Computed values

Q: What does HSE06 hybrid DFT give for an adatom of Mo on free-standing monolayer phosphorene (remark: the same atoms are lower as another defect; not checked against measurements)?
A: The ΔH_f(q = 0) vs bcc Mo is 2.79 eV.

Task: estimate the r2SCAN meta-GGA result for Rh (Fm-3m) (in shear on (110) along [001], other stresses relaxed) (remark: run without spin, though a magnetic state lies lower at the highest stress; past the first instability in r2SCAN).
Answer: stored elastic energy under 31.5% shear deformation 581.6 meV atom⁻¹

Q: What does harmonic transition-state theory on RPBE//rev-vdW-DF2 give for the splitting of adsorbed SiBrCl into adsorbed SiBr and one chlorine adatom on the silicon-terminated (210) face of TiSi (axis lengths b < c < a)?
A: The log10(k_f/s⁻¹) at 200 °C is 10.9, the log10(k_f/s⁻¹) at 300 °C is 11.3, the log10(k_f/s⁻¹) at 400 °C is 11.5 and the 300 °C reverse rate constant per site at unit coverages, log10(k/s⁻¹) is 10.4.

Task: estimate the rev-vdW-DF2 result for CH2CC on Ru(10-15).
Answer: Bader charge on the adsorbate (net) -0.81 e, ΔΦ upon adsorption (1 adsorbate per 1.35 nm²) -0.09 eV and highest harmonic vibrational frequency of the adsorbate 3075 1/cm

Task: estimate the BEEF-vdW on rev-vdW-DF2 geometries result for an ordered monolayer of the amine C6H7N (R-NH2 → RNH2*, R = phenyl) on adsorbate-free W(110) surface (molecular coverage 3.54 nm⁻², 1 per periodic cell) (remark: this kind of calculation missed its lab check; such changes were mostly too negative).
Answer: work function change upon coating -2.06 eV

Q: What does r2SCAN meta-GGA give for an O atom (bonded to 3 In; 1.56 Å from the defect) at interstitial H (charge +1; as a hydroxyl; nearest metals Zn at 2.4 Å, In at 2.6 Å, Ga at 2.6 Å, In at 2.8 Å and In at 2.9 Å) in amorphous InGaZnO4 (cooled at 270 K/ps) (remark: not checked against measurements; a learned potential made the glass; without the cell's charged background, about 0.2 eV higher per unit of positive charge; with the core hole its sign may differ)?
A: The initial-state O 1s core-level shift (CLS) from the mean O binding energy in the defect-free film is -0.08 eV and the initial-state O 1s core-level shift (CLS) from the same atom's binding energy in the pristine structure is 0.52 eV.

Task: estimate the ωB97X-D3(BJ) result for gaseous AlH2Br (name: bromodihydridoaluminium).
Answer: Al–H interatomic distance (central atom to ligand) 1.572 Å, Al–Br distance 2.250 Å, angle subtended at Al by Br and H 118 degrees and angle H-Al-H 125 degrees

Task: estimate the r2SCAN+rVV10 on rev-vdW-DF2 geometries result for an ordered monolayer of the amine C18H39N (R-NH2 → RNH2*, R = octadecyl) on clean anatase TiO2(101) surface (molecular coverage 3.45 nm⁻², 2 per periodic cell) (remark: not checked against measurements).
Answer: reaction energy per molecule relative to the uncoated surface and gas-phase molecules (negative = favorable) -2.74 eV

Task: estimate the HISS result for V_O near the a-Al2O3/a-In3GaZn2O8 interface (5.2 Å into the amorphous Al2O3 from interface 1, total charge +2, reaction: H in the O vacancy + H on a nearby anion → the vacancy + H2) (remark: one path at one site in one model; an end point may not be fully relaxed; may include a change elsewhere in the stack; not checked against measurements).
Answer: E_a,rev 1.26 eV

Task: estimate the B2GP-PLYP-D3(BJ)//ωB97X-D3(BJ) result for the gas-phase dissociative electron attachment e⁻ + HfCp(NH2) → HfCp + NH2⁻ (remark: not checked against measurements; spin-contaminated).
Answer: 0 K thermochemical limit for the reaction 3.88 eV

Q: What does r2SCAN meta-GGA give for an In atom (bonded to 5 O; 3.14 Å from the defect) at interstitial H (charge -1; as a hydroxyl; nearest metals In at 2.5 Å, In at 2.5 Å, In at 2.8 Å, In at 3.0 Å and In at 3.1 Å) in amorphous In-Ga oxide (In:Ga = 3:1) (remark: such values missed their lab check, which had only other elements; a learned potential made the glass; it may ionize in a larger cell; metals trap two of the electrons, and in HSE06 such forms are almost never as stable as charge +1; includes a lasting rearrangement of the glass)?
A: The C_Q(¹¹⁵In) is 291 MHz and the electric field gradient asymmetry parameter is 0.80.

Q: What does PBEsol + Boltzmann transport with a constant relaxation time give for YMgAg (P-62m) (r2SCAN-optimized geometry) (remark: the same calculation in r2SCAN missed its lab check on Hall coefficients for a constant mean free path; so anisotropic that a polycrystal's value can lie far from the mean)?
A: The ordinary R_H (B ∥ a, B → 0, 295 K) is 4.18 ×10⁻¹⁰ m³/C, the low-field ordinary Hall coeff. (295 K, B ∥ c, n-type negative) is 11.1 ×10⁻¹⁰ m³/C and the directional mean of the ordinary Hall coefficient for ω_cτ ≪ 1 at 295 K (R_H < 0 for electrons) is 6.50 ×10⁻¹⁰ m³/C.

Q: What does r2SCAN+rVV10 give for Hf(NEtMe)4 adsorbed on bare α-quartz SiO2(0001), closed by siloxane bridges (undissociated, 0.70 molecules/nm²) (remark: not checked against measurements)?
A: The adsorption energy, negative when adsorption is favourable is -0.72 eV.

Q: What does r2SCAN+rVV10 give for polar Pca2₁ orthorhombic Hf0.5Zr0.5O2 ((111) film, ε_xx = ε_yy = 0%, single SQS cell (Hf16Zr16O64)) (remark: not checked against measurements)?
A: The mean static k value at fixed strain is 22.9, the static dielectric constant perpendicular to the film plane at constant strain is 23.0, the average high-frequency dielectric constant ε_∞ is 4.90, the static dielectric constant along the long a axis at fixed strain is 20.0, the static relative permittivity ε_r along the b axis at constant strain is 24.8 and the static dielectric constant parallel to the polarization axis c at constant strain is 23.8.

Task: estimate the one-shot HSE06 on r2SCAN+rVV10 orbitals and geometries result for a free-standing (010) film of 2 cation layers cut from polar orthorhombic (Pca21) HfO2 (polar axis c, with 2 H2O taken up on each face per 26 Å² cell) (remark: not checked against measurements).
Answer: E_rel w.r.t. monoclinic P21/c bulk and H2O(g) at 0 K 54.2 meV per cation and parent bulk phase energy with the monoclinic (P21/c) bulk set to zero 71.9 meV per cation

Task: estimate the r2SCAN meta-GGA result for an O atom (bonded to 1 In and 2 Ga at 1.84 to 2.38 Å) in amorphous In-Ga-Zn-O (In:Ga:Zn = 2:1:2) (defect-free quenched configuration #4) (remark: such values missed their lab check; a learned potential made the glass).
Answer: nuclear quadrupole coupling constant C_Q of ¹⁷O 3.07 MHz and electric field gradient asymmetry parameter 0.76

Task: estimate the r2SCAN+rVV10 result for SiCl4/bixbyite-In2O3(111) (clean surface) (undissociated, 0.56 molecules/nm²) (remark: at best metastable, as a reacted form is lower in r2SCAN+rVV10).
Answer: d_min(Cl_ads-In_surf) 3.10 Å and largest change in Si–Cl bond distance upon adsorption 0.016 Å

Q: What does HSE06 hybrid DFT give for interstitial H near the Si0.75Ge0.25/Si(001) heterointerface, Si0.75Ge0.25 coherent with the Si substrate (in Si0.75Ge0.25, 8.3 Å from interface 1, bonds to 2 Si in charge state +1, to 1 Si in charge state -1) (remark: one site in one model; this method missed its lab check)?
A: The ε(+1/-1) − E_VBM, Si0.75Ge0.25 is 0.46 eV, the CTL (+1/-1) depth below the Si0.75Ge0.25 CBM is 0.45 eV, the thermodynamic transition level ε(+1/-1) relative to the Si valence band maximum is 0.72 eV and the trap depth below the Si conduction band, +1/-1 transition is 0.40 eV.

Q: What does HSE06 hybrid DFT give for Al_Ti in tetragonal SrTiO3 (charge 0, spin 1/2, about C1 symmetry, nucleus: Ti with 6 O at 1.82 to 2.16 Å, 2.16 Å from the atom with the most spin) (remark: this charge is never the stable one; some of the distortion may be the host's own; the sign means little, as η is near 1)?
A: The C_Q(⁴⁷Ti) is 16.1 MHz and the asymmetry parameter η is 0.99.

Task: estimate the r2SCAN meta-GGA result for Au_Ga in GaAs (remark: this charge state isn't settled).
Answer: Q_Bader(Au), q = 0 -0.24 e

Task: estimate the scalar-relativistic PBE0 result for the Pd–Lu pair (neutral atoms, isolated) (lowest-energy spin-unrestricted solution found) (remark: unlike r2SCAN's).
Answer: net number of unpaired spins at a separation of 0.9 Å 1

Task: estimate the TASK on r2SCAN geometries result for Ga-site-doped GaAs (F-43m) with 6.9×10²⁰ Zn atoms per cm³ (3.12% of that sublattice) (periodic charge-neutral doping, pristine r2SCAN lattice constants, SOC not included) (remark: not checked against measurements).
Answer: Fermi velocity relative to that of the undoped band, corrected for supercell zone folding 0.99, fraction of spectral weight remaining in the unfolded band at the Fermi surface (FS) 95 %, site-projected band weight on Zn (Fermi surface) 2.4 % and pre-doping band weight on the replaced atom at E_F 0.8 %

Q: What does HSE06 (partly with r2SCAN force constants) + T-matrix and Boltzmann transport give for the nitrogen monovacancy (V_N) in beta-Si3N4 (P63/m) (N(6h) site, q = +1, phonon-electron scattering neglected, defect concentration 1×10²⁰ cm⁻³) (remark: the same calculation in r2SCAN missed its lab check on dopants that give free carriers; the defect's scattering is probably a little low; this method makes the pure crystal's conductivity far too high; a lower structure may have been missed; this charge state may not be the stable one)?
A: The κ_lat perpendicular to c at room temperature is 65.6 W/mK and the lattice thermal conductivity along the c axis at room temperature is 119 W/mK.

Q: What does RPBE + transition-state theory with a kT/h prefactor give for V_O near the a-ZrO2/a-SiO2 interface (1.2 Å into the amorphous ZrO2 from interface 1, total charge 0, reaction: the O vacancy + H2 → 2 H on its cations) (remark: one path at one site in one model; the bonds that change differ from those named; the H2 is bound to the site; may include a change elsewhere in the stack; not checked against measurements)?
A: The log10 of the ZPE-corrected reverse rate constant in s⁻¹ at 125 °C is -6.6 and the log10 of the ZPE-corrected reverse rate constant in s⁻¹ at 400 °C is 1.6.